We ran rev-vdW-DF2 on the reaction Ni(CH3C(O)CHC(CH2)O)(acac)* → Ni(acac)* + CH3C(O)CHC(CH2)O* on Si-terminated NiSi2(111) (acac: acetylacetonate) (remark: this method missed its lab check; the barrier may be too low, as DFT didn't follow the whole path; the barrier may be far too high, as the path may not begin at the reactant's lowest pose) and found that its transition-state energy relative to the adsorbed reactant is 0.74 eV.
When the reaction [C4H9S]* + Hf(NMe2)4 → NMe2* + [C4H9S]Hf(NMe2)3 (Hf(NMe2)4 = tetrakis(dimethylamido)hafnium) at a full inhibitor layer of butanethiol (bound by BuSH + OH* → C4H9S* + H2O; 5.2 per nm²), less one molecule per cell, on amorphous InGaZnO4 surface with an OH density of 6.9 nm⁻² (in-plane cell area 1.16 nm², pressure of the gas 10 Pa) is calculated with transition-state theory on rev-vdW-DF2//r²SCAN+rVV10 (remark: not checked against measurements; from a constrained structure, not a true saddle; one patch of a glass that a learned potential made; the slab has a lower form; with estimated vibrations), the log10(net TOF / s⁻¹) at 150 °C, without competing reactions is -20.5, the log10(net TOF / s⁻¹) at 250 °C, without competing reactions is -17.6 and the log10(net TOF / s⁻¹) at 350 °C, without competing reactions is -15.6.
When gaseous MoO2Cl2(py)⁺ (doublet, rearranged, cation of: dichlorodioxo(pyridine)molybdenum) is calculated with ωB97X-D3(BJ), the minimum Hirshfeld spin population on any O atom is -0.03, the highest O Hirshfeld spin population is 0.04, the minimum Hirshfeld spin population on any Cl atom is 0.05 and the highest Cl Hirshfeld spin population is 0.11.
When an m-HfO2 (-101) slab in vacuum (P21/c, 8 cation layers) (3 NH3 adsorbed on each surface per 35 Å² cell) is calculated with r²SCAN+rVV10 (remark: not checked against measurements; some molecules are loosely bound and turn easily; sensitive to the arrangement of H), the ⟨q_Bader⟩ of cations in cation layer 1 (numbered from the higher-E_vac side) is 2.61 e, the ⟨q_Bader⟩ of cations in cation layer 2 (numbered from the higher-E_vac side) is 2.65 e, the ⟨q_Bader⟩ of cations in cation layer 3 (numbered from the higher-E_vac side) is 2.65 e, the ⟨q_Bader⟩ of cations in cation layer 4 (numbered from the higher-E_vac side) is 2.65 e, the ⟨q_Bader⟩ of cations in cation layer 5 (numbered from the higher-E_vac side) is 2.65 e and the ⟨q_Bader⟩ of cations in cation layer 6 (numbered from the higher-E_vac side) is 2.65 e.
We ran r²SCAN-D4//ωB97X-D3(BJ) on dissociative electron attachment to gas-phase FeOBr yielding O⁻ and FeBr (remark: not checked against measurements; a ground state's spin is unsure) and found that its 0 K thermochemical limit for the reaction is 3.62 eV.
When Co(Me-amd)2 adsorbed on Al/Co-terminated CoAl(110) (Me-amd: N,N'-dimethylacetamidinate) is calculated with optB88-vdW//rev-vdW-DF2 (remark: the same calculation in rev-vdW-DF2 missed its lab check on binding energies), the G_ads (harmonic), 10 Pa, 200 °C is -1.57 eV, the G_ads (harmonic), 10 Pa, 300 °C is -1.15 eV and the G_ads (harmonic), 10 Pa, 400 °C is -0.74 eV.
We ran ωB97M-V//ωB97X-D3(BJ) on the gas-phase dissociative ionization e⁻ + BCl3(py) → BCl2(py)⁺ + Cl + 2 e⁻ (py: pyridine) (remark: not checked against measurements) and found that its 0 K thermochemical limit for the reaction is 9.73 eV.
When t-Hf0.5Zr0.5O2:Y (P42/nmc) with 6.25% Y on the cation sublattice and 1.56% charge-compensating V_O on the O sublattice (Hf15Zr15Y2O63 SQS supercell, one configuration, matched to the polar phase's (111) plane at 0% biaxial strain, own lowest-energy orientation) is calculated with DFT (r2SCAN) (remark: the same calculation in r2SCAN+rVV10 missed its lab check), the mean static dielectric constant at fixed strain is 45.5, the static κ normal to the film at fixed strain, fourfold axis about 55° off the film normal is 42.5, the smallest eigenvalue of the static εr tensor at zero strain change is 20.3, the intermediate principal static dielectric constant at constant strain is 56.0 and the maximum principal static dielectric constant, strain-clamped is 60.0.
We ran r²SCAN-D4/SMD//B3LYP-D4 with no outer waters on the aqueous-phase conversion of [In(H2O)6]³⁺ to [In(C10H8N2)(H2O)4]³⁺ by uptake of neutral C10H8N2 and loss of 2 H2O (ligand, in any protonation state: 2,2′-bipyridine) (remark: the same calculation in ωB97M-V/SMD missed its lab check; the method's mean absolute error on like measurements is 8.8 log units) and found that its log10 of the stability constant at 25 °C is 12.4.
We ran DFT (r2SCAN) on the Cu-doped (10-11)[1-210] symmetric tilt GB in hcp Ru (most compressed Ru substitutional site, solute coverage 1/0.66 nm⁻²) (remark: this method missed its lab check) and found that its ΔE_seg (bulk Ru substitutional reference, negative = exothermic segregation) is -0.54 eV.
We ran DFT (r2SCAN) on W (Im-3m) (in tension along [110], other stresses relaxed) and found that its tensile stress (true) at 15% extension is 42.9 GPa, its tensile stress (true) at 17.5% extension is 47.0 GPa and its tensile stress (true) at 20% extension is 50.3 GPa.
When Fe5 cluster adsorbed on the bare TiN(111) surface with Ti termination (not reacted with the substrate) is calculated with r²SCAN+rVV10 (remark: this method missed its lab check; the slab's magnetism may be an artefact; its magnetic state differs between methods), the energy of the heaped or upright form less the flat-lying form is 1.09 eV.
We ran r²SCAN ΔSCF on r²SCAN+rVV10 geometries on an S atom (bonded to 2 Si and Co of the surface) of reacted COS (split into CO (on Co) and S (on Co and Si)) on clean CoSi2(111) with the surface stacking sequence Si/Co/Si (areal coverage of 0.91 per square nanometer) (remark: its lab check passed, but had no case like this; other products may be lower) and found that its S 2p3/2 binding energy (referenced to the Fermi level, calibrated to one measured line) is 161.24 eV.
We ran DFT (r2SCAN) on thin melt-and-quench SiC overlayer on the (211) surface of bcc Mo (layer atom density 44 per nm², sample mean (N = 2), simulation cell area 146 Å²) (remark: not checked against measurements; a learned potential made the layer) and found that its fraction of reflected electrons with conserved in-plane wavevector is 0.34 and its interband reflection probability of electrons is 0.42.
When the reaction cyclo[CH2CH2CH2CH2CH2CH2CH2CH]* → cyclo[CH2CH2CH2CH2CH2CH2CHCH]* + H* on Si-terminated PtSi(011) (axes b < a < c) is calculated with optB88-vdW//rev-vdW-DF2 (remark: not checked against measurements), the energy change of the surface reaction, each species adsorbed on its own is -0.16 eV.
We ran CCSD(T)//ωB97X-D3(BJ) on gaseous SiH3(NMe2) (name: (dimethylamino)silane) (remark: not checked against measurements) and found that its ionisation energy (vertical) is 8.63 eV and its adiabatic ionization potential is 8.15 eV.